compound; system; functional; remark; binding energy (positive if bound) relative to interstitial F 8.4 Å into the Si0.75Ge0.25 (Fermi level at the VBM of Si0.75Ge0.25) [eV]; binding energy (positive if bound) relative to interstitial F 8.4 Å into the Si0.75Ge0.25 (Fermi level at mid-gap of Si0.75Ge0.25) [eV]; binding energy (positive if bound) relative to interstitial F 8.4 Å into the Si0.75Ge0.25 (Fermi level at the CBM of Si0.75Ge0.25) [eV]
Si dangling bond (backed by two Si and one O) with added F near the interface of SiO2 on Si0.75Ge0.25(001) strained to Si; 0.8 Å from interface 2 on the Si0.75Ge0.25 side; r²SCAN; "one site in one model; the site was built around H, so may be tight; a lower structure may be missing; not checked against measurements"; 2.74; 3.09; 2.91